First-principles data

Calculations on the reaction Ru(dmbd)(CO)3(g) + 2 CH3CH(CH3)OH(g) → Ru(s) + 2 CH3C(CH3)O(g) + 2 CH3CCH(g) + 3 HCHO(g) (dmbd: 2,3-dimethylbutadiene) with ωB97M(2) with measured sublimation enthalpies (remark: the same calculation in ωB97M-V missed its lab check) yield an enthalpy change of the reaction at 298 K of 6.97 eV.
With CCSD(T) with measured sublimation enthalpies, we obtain for the reaction Mo(PhMe)2(g) + 28 N2O(g) → Mo(s) + 14 CO2(g) + 8 H2(g) + 28 N2(g) an enthalpy change of the reaction at 298 K of -84.43 eV.
With ωB97M(2) with measured sublimation enthalpies, we obtain for the reaction Rh(Me-amd)(CO)2(g) + 13/2 H2O2(g) → Rh(s) + 4 CO2(g) + 2 HCN(g) + 3 H2(g) + 7 H2O(g) (Me-amd: N,N'-dimethylacetamidinate) (remark: the same calculation in ωB97M-V missed its lab check) an enthalpy change of the reaction at 298 K of -19.43 eV.
With ωB97M(2) with measured sublimation enthalpies, we obtain for the reaction Ir(acac)(CO)2(g) + 19/4 O2(g) → Ir(s) + 3 CO2(g) + 4 CO(g) + 7/2 H2O(g) (acac: acetylacetonate) (remark: the same calculation in ωB97M-V missed its lab check) an enthalpy change of the reaction at 298 K of -17.64 eV.
With ωB97M(2) with measured sublimation enthalpies and rev-vdW-DF2's formation energy of the solid, we obtain for the reaction 3 Mo(C6H6)2(g) + 1/2 Si2H6(g) → Mo3Si(s) + 6 C6H6(g) + 3/2 H2(g) (remark: the same calculation in ωB97M-V missed its lab check) an enthalpy change of the reaction at 298 K of -5.37 eV.